Computed values

Q: What does r2SCAN+SOC give for Mg3Pt4Zn (I4/mmm)?
A: The density of states within about 0.4 eV of the Fermi level is 0.233 states/eV per atom.

Q: What does DFT (r2SCAN) give for the (100) surface of Ta2Si (Pnma) (13.4 Å film)?
A: The work function is 3.75 eV.

Task: estimate the DFT (PBEsol) result for Ag₃Zn₂Al₆ (R-3m).
Answer: density of states within about 0.4 eV of the Fermi level 0.336 states/eV per atom

Q: What does mBEEF give for Mg-site Zn in Mg₂Rh₅B₂Ge (P4/mbm) (25% Zn)?
A: The density of states within about 0.4 eV of the Fermi level is 0.199 states/eV per atom.

Q: What does DFT (PBEsol) give for the (100) surface of MgCd4Se5 (I-4) (9.6 Å film)?
A: The calculated smallest direct gap is 0.924 eV.

Task: estimate the hybrid DFT (HSE06) result for Nb-site Ti (site 1 of 2) in HfNb₃C₄ (Cmmm) (1 in 12).
Answer: density of states within about 0.4 eV of the Fermi level 0.264 states/eV per atom

Q: What does DFT-LDA give for an atomically thin sheet of VPtS₂Se₂ (C2/m) (2 layers)?
A: The density of states within about 0.2 eV of the Fermi level is 0.551 states/eV per atom, the spin polarisation near the Fermi level is -10.99 % and the largest spin moment on one atom is 0.565 μB.

Q: What does TM give for the (010) surface of Au8Ag3Al2 (Cmmm) (22.4 Å film)?
A: The density of states within about 0.2 eV of the Fermi level is 0.323 states/eV per atom.

Q: What does hybrid DFT (HSE06) give for a neutral N vacancy in Ba3SnN (Pm-3m) (40-atom cell) (remark: doubtful)?
A: The density of states within about 0.4 eV of the Fermi level is 0.845 states/eV per atom.

Q: What does MS1 give for neutral antisite Ca on the Ba sublattice in Ba₂CaRuO₆ (I4/m) (30-atom cell) (remark: not the ground state)?
A: The density of states within about 0.4 eV of the Fermi level is 0.302 states/eV per atom, the spin polarisation near the Fermi level is 92.50 %, the net spin moment of the cell is 6 μB and the largest spin moment on one atom is 1.396 μB.

Task: estimate the AM05 result for Mg₄Pd₂Ag₃(10-10) surface (P-3m1) (7.8 Å film).
Answer: calculated band gap 0.00 eV

Q: What does DFT-LDA give for KTl (P6₃/mmc) (remark: doubtful: it includes the strain energy of another functional's geometry)?
A: The formation energy is -0.13 eV per atom.
In the lab, KTl (Cmce) shows a formation enthalpy of -13.5 kcal/mol (298 K).

Task: estimate the HSEsol result for a (010)-cut slab of Ag₂AlF₅ (about 14 Å thick (on the ordered crystal's own axes), with Cl for the outermost F).
Answer: calculated smallest direct gap 2.604 eV

Task: estimate the hybrid DFT (HSE06) result for MgYCu₂ (Fm-3m) (remark: doubtful: it includes the strain energy of another functional's geometry).
Answer: formation energy -0.20 eV per atom

Task: estimate the DFT (r2SCAN) result for NiPtAl₂O₈ (Pmmm).
Answer: volume 9.4 Å³ per atom

Task: estimate the HSEsol result for WMoS₃Se (C2/m).
Answer: calculated smallest direct gap 1.946 eV and hole mass (harmonic mean over directions) 0.719 m_e

Task: estimate the PBEsol+D3(BJ) result for Ga₅P₂Sb₃(100) surface (Imm2) (8.3 Å film).
Answer: ionization potential 4.80 eV

Q: What does PET-OMat-S (machine-learned potential) give for In₂Ga₆As₆BiP (Pm)?
A: The bulk modulus is 52 GPa.

Task: estimate the hybrid DFT (HSE06) result for Pd-site Pt in LuPd₂Si₂ (I4/mmm) (1 in 10).
Answer: density of states within about 0.4 eV of the Fermi level 0.364 states/eV per atom

Task: estimate the DFT (r2SCAN) result for the (100) surface of Pd7Au5 (C2/m) (12.8 Å film).
Answer: surface energy 1.36 J/m²

Q: What does HSE12s give for V₅MnRu₄ (P4/mmm)?
A: The calculated band gap is 0.00 eV.

Q: What does DFT (r2SCAN) give for the (110) surface of fergusonite LaNbO4 (C2/c) (14.6 Å film)?
A: The ionization potential is 5.28 eV.

Task: estimate the DFT (r2SCAN) result for a neutral Pt vacancy in Co3Pt (I4/mmm) (32-atom cell).
Answer: density of states within about 0.4 eV of the Fermi level 0.814 states/eV per atom, spin polarisation near the Fermi level -70.14 %, net spin moment of the cell 49.58 μB and largest spin moment on one atom 2.094 μB

Task: estimate the PET-OMat-S (machine-learned potential) result for a neutral vacancy on the Sc sublattice (next to 2 S and 2 Zn) in Sc₄ZnS₂ (Cmcm) (28-atom cell, from the pure elements).
Answer: formation energy 2.27 eV